Simulation summary

DFT-LDA gives Li_Mg (site 2 of 3) in Ba2Mg4InGa3 (space group P-4m2, no. 115) (on 1 of 16 sublattice sites) an electronic density of states near the Fermi level (within about 0.4 eV) of 0.660 states/eV per atom.

MACE-MPA-0 (machine-learned potential) gives PdAgO2 (space group C2/m) a ΔHf of -0.39 eV/atom.